Simulation summary

Task: estimate the DFT (r2SCAN) result for TiNb2Mo (Immm).
Answer: mean atomic volume 17.1 Å³/atom

Task: estimate the DFT (PBEsol) result for cubic Co7 Pt1 (Fm-3m).
Answer: mean atomic volume 11.2 Å³/atom

Q: What does DFT-LDA give for orthorhombic Ge2 N2 O1 (Imm2) (+2% biaxial strain in the (100) plane)?
A: The electron effective mass m* is 0.36 m_e.

Q: What does HISS give for tetragonal Ni1 Pt2 Zn1 (I4/mmm) (no spin)?
A: The computed electronic band gap is 0.00 eV.

Task: estimate the LAK result for TiWN2 (P3m1) (-0.8% uniaxial strain along [1-100]).
Answer: density of electronic states g(E) within roughly 0.2 eV on either side of the Fermi level 0.576 states/eV per atom

Q: What does hybrid DFT (HSE06) give for tetragonal Al1 Au1 Pd2 (P4/mmm) (remark: doubtful: it includes the strain energy of another functional's geometry)?
A: The heat of formation is -0.75 eV per atom.

Task: estimate the HSE12s result for hexagonal C2 Pb1 Si1 Ti4 (P-6m2) (remark: without LO-TO splitting).
Answer: ω_max(Γ) 640 1/cm

Task: estimate the DFT (PBEsol) result for trigonal Cu1 Ni2 (P-3m1) (-1.5% biaxial strain in the (0001) plane) (remark: doubtful: differences from other cells or methods may come from unequal k-meshes, smearings or other settings).
Answer: magnetocrystalline anisotropy energy (positive for an easy axis) -0.074 meV per atom and K_u -1.133 MJ/m³

Task: estimate the vdW-DF2 result for SrPdSe (I41md).
Answer: density of electronic states g(E) within roughly 0.2 eV on either side of the Fermi level 0.129 states/eV per atom

Task: estimate the r2SCAN+rVV10 result for monoclinic Au2 Ba1 Pb2 (P21/m).
Answer: density of electronic states g(E) within roughly 0.2 eV on either side of the Fermi level 0.445 states/eV per atom

Task: estimate the hybrid DFT (HSE06) result for monoclinic Cu2SiS3 (+1.5% biaxial strain in the (001) plane).
Answer: mean atomic volume 18.2 Å³/atom

Q: What does DFT (PBEsol) give for rhombohedral Ag3 As2 Cs1 Rb2 (R-3m) (-4.5% biaxial strain in the (0001) plane, other dimensions held)?
A: The directional harmonic mean hole mass ⟨1/m_h*⟩⁻¹ is 0.341 m_e, the E_strain is 23.97 meV per atom and the mean in-plane stress (negative in compression) is -3.191 GPa.